Calculations on a neutral Th vacancy in ThCu2H2 (space group P6/mmm) (30-atom cell, from the pure elements) with DFT-LDA (remark: doubtful: it includes the strain energy of another functional's geometry) yield a formation energy of 4.93 eV. Calculations on neutral Li in an interstitial position in rutile (TiO₂) (24-site supercell, μ_O at the O-rich limit) with LAK (remark: doubtful: it includes the strain energy of another functional's geometry) yield a formation energy of -0.76 eV. With GGA-PBEsol, we obtain for the neutral N vacancy (next to 3 Nb and 3 Ti) in trigonal Ti₂NbMoN₄ (space group P3m1, no. 156) (vs. pure elements, 32 atoms/cell) a formation energy of 3.68 eV. Calculations on the neutral Co vacancy (next to 8 Co and 4 Nb) in tetragonal TaNbCo₆ (space group P4/mmm, no. 123) (vs. pure elements, 32 atoms/cell) with SevenNet-0 (machine-learned potential) yield a formation energy of 1.20 eV. With GGA-PBEsol, we obtain for neutral Sn on the Ti site in Heusler TiCo₂Sn (vs. pure elements, 32 atoms/cell) a formation energy of 2.25 eV. Calculations on neutral H in an interstitial position in rhombohedral Sb₂Se₂Te (space group R3̄m, no. 166) ((0001) biaxial strain ε = +1% (indexed on the ordered crystal's axes), 35 atoms per cell, elemental reference states) with PBE+D3(BJ) yield a formation energy of 0.95 eV. With GGA-PBEsol, we obtain for a neutral N vacancy in AlN (space group F-43m) (32-atom cell, Al-rich) (remark: doubtful) a formation energy of 2.88 eV. With GGA-PBE, we obtain for a neutral Cl vacancy in ScCl3 (space group R-3) (under +1.5% of biaxial strain in the (0001) plane, 32-atom cell, Cl-rich) (remark: doubtful: it includes the strain energy of another functional's geometry) a formation energy of 3.61 eV.